Computed values

We ran r²SCAN+rVV10 on Cr3MnSe8 in R-3m and found that its density of states within about 0.4 eV of the Fermi level is 0.440 states/eV per atom, its spin polarisation near the Fermi level is 52.07 % and its largest spin moment on one atom is 3.329 μB.
We ran PBEsol on TaNiPt in C2/m (at 4.5 GPa) and found that its density of states within about 0.4 eV of the Fermi level is 0.513 states/eV per atom.
We ran vdW-DF-cx on Ge5Se7 in C2/m (remark: doubtful) and found that its density of states within about 0.4 eV of the Fermi level is 0.284 states/eV per atom.
We ran vdW-DF-cx on WNbSeTe3 in P3m1 and found that its density of states within about 0.4 eV of the Fermi level is 0.505 states/eV per atom.
We ran r²SCAN+D3(BJ) on ordered ReSe1.5Te0.5 in P-6m2 and found that its density of states within about 0.4 eV of the Fermi level is 0.527 states/eV per atom, its spin polarisation near the Fermi level is 54.05 % and its largest spin moment on one atom is 0.855 μB.
We ran HSE06 on V3O in I-42m and found that its density of states within about 0.4 eV of the Fermi level is 0.498 states/eV per atom.
When Cr2NiAu in P4/mmm (uniaxial strain ε = -1.2% along [110]) is calculated with PBEsol, the density of states within about 0.4 eV of the Fermi level is 1.046 states/eV per atom, the largest spin moment on one atom is 2.029 μB, the energy relative to the unstrained cell is 1.878 meV/atom and the uniaxial stress, positive in tension is -3.858 GPa.
We ran r2SCAN on Hf5TaC6 in C2/m and found that its density of states within about 0.4 eV of the Fermi level is 0.151 states/eV per atom.
We ran r2SCAN on VTi5C6 in C2/m ((100) biaxial strain, ε = -0.75%) and found that its density of states within about 0.4 eV of the Fermi level is 0.236 states/eV per atom, its energy relative to the unstrained cell is 2.275 meV/atom and its mean in-plane stress, positive in tension is -4.678 GPa.
When Fe14AlPb in Cmmm is calculated with HSE06 (remark: doubtful: the cell isn't fully relaxed), the density of states within about 0.4 eV of the Fermi level is 0.339 states/eV per atom, the spin polarisation near the Fermi level is -26.85 % and the largest spin moment on one atom is 3.194 μB.
We ran r²SCAN-L on Pt5S2Se4Te4 in P3m1 and found that its density of states within about 0.4 eV of the Fermi level is 0.322 states/eV per atom.
When Cu2Al9 in P2_1/c (applied [010]–[100] shear of +2.25%) is calculated with PBEsol, the density of states within about 0.4 eV of the Fermi level is 0.345 states/eV per atom and the shear stress is 0.704 GPa.